Calculations on Hf1 O4 Sr2 (space group Pbam) with HSE06 hybrid DFT yield a mean atomic volume of 14.8 Å³ per atom.